DFT results

amorphous InGaZnO4 of low density (5.24 g/cm³), O atom (of a hydroxyl; neighbours In at 2.11 Å (which has 5 O), Zn at 2.17 Å (4 O), Zn at 2.19 Å (4 O); H at 0.973 Å; 0.97 Å from the defect) at interstitial H (charge +1; as a hydroxyl; nearest metals In at 2.6 Å, Zn at 2.7 Å, Zn at 2.7 Å, Zn at 2.7 Å and Ga at 3.3 Å), 1 eV broadening, energy scale calibrated to ZnO's measured peak
functional: LAK with a full core hole on r2SCAN geometries
remark: such values missed their lab check; a learned potential made the glass
photon energy at which the O K-edge absorption cross section first reaches 0.25 Mb: 533.50 eV
centre of gravity of the oxygen K-edge X-ray absorption spectrum over 528–548 eV: 539.04 eV
1st peak energy in O K-XANES (of 2 peaks): 537.3 eV
O K-edge NEXAFS peak energy (2nd peak out of 2): 545.5 eV

amorphous indium gallium zinc oxide with an atomic ratio of In:Ga:Zn = 4:2:3, O atom (neighbours Ga at 1.82 Å (which has 4 O), Ga at 1.83 Å (4 O), In at 2.20 Å (6 O)), pristine structure from quench run 3, 1 eV line broadening, absolute energy scale set by the measured peak of ZnO
functional: r2SCAN with half a core hole
remark: such values missed their lab check; a learned potential made the glass
photon energy at which the O K-edge absorption cross section first reaches 0.25 Mb: 532.60 eV
centre of gravity of the oxygen K-edge X-ray absorption spectrum over 528–548 eV: 539.38 eV
1st peak energy in O K-XANES (of 3 peaks): 534.9 eV
O K-edge NEXAFS peak energy (2nd peak out of 3): 537.4 eV
hν at O K-edge XAS peak 3 of 3: 539.4 eV

amorphous In-Ga-O with In:Ga = 3:1, O atom (neighbours In at 2.11 Å (which has 5 O), In at 2.11 Å (6 O), In at 2.22 Å (6 O)), pristine structure from quench run 4, 1 eV line broadening, absolute energy scale set by the measured peak of ZnO
functional: r2SCAN with a full core hole
remark: such values missed their lab check; a learned potential made the glass
photon energy at which the O K-edge absorption cross section first reaches 0.25 Mb: 531.28 eV
centre of gravity of the oxygen K-edge X-ray absorption spectrum over 528–548 eV: 537.70 eV
1st peak energy in O K-XANES (of 2 peaks): 533.3 eV
O K-edge NEXAFS peak energy (2nd peak out of 2): 538.8 eV

In2O3 (amorphous), O atom (neighbours In at 2.11 Å (which has 5 O), In at 2.12 Å (6 O), In at 2.13 Å (6 O), In at 2.34 Å (6 O)), pristine structure from quench run 3, 1 eV line broadening, absolute energy scale set by the measured peak of ZnO
functional: r2SCAN with a full core hole
remark: such values missed their lab check; a learned potential made the glass
photon energy at which the O K-edge absorption cross section first reaches 0.25 Mb: 531.82 eV
centre of gravity of the oxygen K-edge X-ray absorption spectrum over 528–548 eV: 538.11 eV
1st peak energy in O K-XANES (of 4 peaks): 533.5 eV
O K-edge NEXAFS peak energy (2nd peak out of 4): 538.0 eV
hν at O K-edge XAS peak 3 of 4: 539.8 eV
4th peak energy in O K-XANES (of 4 peaks): 546.4 eV

amorphous In-Zn-O with In:Zn = 1:3, O atom (neighbours Zn at 1.91 Å (which has 4 O), Zn at 1.91 Å (4 O), Zn at 1.94 Å (4 O), Zn at 2.05 Å (5 O)), pristine structure from quench run 4, 1 eV line broadening, absolute energy scale set by the measured peak of ZnO
functional: r2SCAN with half a core hole
remark: such values missed their lab check; a learned potential made the glass
photon energy at which the O K-edge absorption cross section first reaches 0.25 Mb: 532.67 eV
centre of gravity of the oxygen K-edge X-ray absorption spectrum over 528–548 eV: 539.12 eV
1st peak energy in O K-XANES (of 2 peaks): 537.0 eV
O K-edge NEXAFS peak energy (2nd peak out of 2): 542.8 eV

amorphous In-Zn oxide (In:Zn = 1:1), O atom (neighbours In at 2.07 Å (which has 5 O), In at 2.09 Å (5 O), Zn at 2.27 Å (5 O)), defect-free, quenched sample 3, 1 eV broadening, energy scale calibrated to ZnO's measured peak
functional: LAK with a full core hole on r2SCAN geometries
remark: such values missed their lab check; a learned potential made the glass
photon energy at which the O K-edge absorption cross section first reaches 0.25 Mb: 530.74 eV
centre of gravity of the oxygen K-edge X-ray absorption spectrum over 528–548 eV: 538.13 eV
1st peak energy in O K-XANES (of 4 peaks): 532.2 eV
O K-edge NEXAFS peak energy (2nd peak out of 4): 535.3 eV
hν at O K-edge XAS peak 3 of 4: 539.3 eV
4th peak energy in O K-XANES (of 4 peaks): 544.6 eV

Ga2O3 (amorphous), O atom (of a hydroxyl; neighbours Ga at 1.86 Å (which has 4 O), Ga at 1.96 Å (5 O); H at 0.994 Å; 0.99 Å from the defect) at interstitial H (charge +1; as a hydroxyl; nearest metals Ga at 2.4 Å, Ga at 2.5 Å, Ga at 2.6 Å, Ga at 2.7 Å and Ga at 3.2 Å), 1 eV smearing, energy calibration from the experimental ZnO peak position
functional: r2SCAN with a full core hole
remark: such values missed their lab check; a learned potential made the glass
photon energy at which the O K-edge absorption cross section first reaches 0.25 Mb: 534.26 eV
centre of gravity of the oxygen K-edge X-ray absorption spectrum over 528–548 eV: 539.72 eV
1st peak energy in O K-XANES (of 2 peaks): 536.0 eV
O K-edge NEXAFS peak energy (2nd peak out of 2): 539.0 eV

amorphous indium gallium zinc oxide with an atomic ratio of In:Ga:Zn = 1:1:2, O atom (neighbours Ga at 1.86 Å (which has 4 O), Zn at 1.97 Å (4 O), In at 2.04 Å (5 O); 3.13 Å from the defect) at an O vacancy (charge 0; the missing O was bonded to 1 In and 2 Ga; nearest metals Ga at 1.5 Å, Ga at 1.6 Å, In at 2.3 Å, Zn at 3.1 Å and Ga at 3.4 Å), 1 eV smearing, energy calibration from the experimental ZnO peak position
functional: r2SCAN with a full core hole
remark: such values missed their lab check; a learned potential made the glass
photon energy at which the O K-edge absorption cross section first reaches 0.25 Mb: 531.52 eV
centre of gravity of the oxygen K-edge X-ray absorption spectrum over 528–548 eV: 538.45 eV
1st peak energy in O K-XANES (of 2 peaks): 535.6 eV
O K-edge NEXAFS peak energy (2nd peak out of 2): 542.5 eV

amorphous indium gallium zinc oxide with an atomic ratio of In:Ga:Zn = 4:1:1, O atom (neighbours In at 2.08 Å (which has 5 O), In at 2.16 Å (6 O), In at 2.17 Å (6 O), In at 2.50 Å (6 O)), pristine structure from quench run 2, 1 eV line broadening, absolute energy scale set by the measured peak of ZnO
functional: r2SCAN with half a core hole
remark: such values missed their lab check; a learned potential made the glass
photon energy at which the O K-edge absorption cross section first reaches 0.25 Mb: 531.18 eV
centre of gravity of the oxygen K-edge X-ray absorption spectrum over 528–548 eV: 538.33 eV
1st peak energy in O K-XANES (of 2 peaks): 533.4 eV
O K-edge NEXAFS peak energy (2nd peak out of 2): 539.0 eV

amorphous In-Ga-O with In:Ga = 1:1, O atom (neighbours Ga at 1.90 Å (which has 5 O), Ga at 2.01 Å (5 O), Ga at 2.07 Å (5 O), In at 2.26 Å (6 O)), pristine structure from quench run 1, 1 eV line broadening, absolute energy scale set by the measured peak of ZnO
functional: LAK with a full core hole on r2SCAN geometries
remark: such values missed their lab check; a learned potential made the glass
photon energy at which the O K-edge absorption cross section first reaches 0.25 Mb: 532.46 eV
centre of gravity of the oxygen K-edge X-ray absorption spectrum over 528–548 eV: 538.88 eV
1st peak energy in O K-XANES (of 5 peaks): 534.5 eV
O K-edge NEXAFS peak energy (2nd peak out of 5): 536.5 eV
hν at O K-edge XAS peak 3 of 5: 538.9 eV
4th peak energy in O K-XANES (of 5 peaks): 540.8 eV

amorphous In-Ga-Zn oxide (In:Ga:Zn = 1:1:4), O atom (neighbours Zn at 1.96 Å (which has 4 O), In at 2.06 Å (5 O), Zn at 2.07 Å (5 O), Zn at 2.24 Å (5 O)), defect-free, quenched sample 3, 1 eV broadening, energy scale calibrated to ZnO's measured peak
functional: r2SCAN with half a core hole
remark: such values missed their lab check; a learned potential made the glass
photon energy at which the O K-edge absorption cross section first reaches 0.25 Mb: 531.22 eV
centre of gravity of the oxygen K-edge X-ray absorption spectrum over 528–548 eV: 538.43 eV
1st peak energy in O K-XANES (of 3 peaks): 533.8 eV
O K-edge NEXAFS peak energy (2nd peak out of 3): 535.5 eV
hν at O K-edge XAS peak 3 of 3: 539.8 eV

amorphous indium gallium zinc oxide with an atomic ratio of In:Ga:Zn = 2:1:1, O atom (neighbours In at 2.02 Å (which has 5 O), In at 2.14 Å (6 O), In at 2.14 Å (6 O)), pristine structure from quench run 2, 1 eV line broadening, absolute energy scale set by the measured peak of ZnO
functional: r2SCAN with half a core hole
remark: such values missed their lab check; a learned potential made the glass
photon energy at which the O K-edge absorption cross section first reaches 0.25 Mb: 530.81 eV
centre of gravity of the oxygen K-edge X-ray absorption spectrum over 528–548 eV: 538.24 eV
1st peak energy in O K-XANES (of 5 peaks): 533.1 eV
O K-edge NEXAFS peak energy (2nd peak out of 5): 534.8 eV
hν at O K-edge XAS peak 3 of 5: 538.2 eV
4th peak energy in O K-XANES (of 5 peaks): 543.1 eV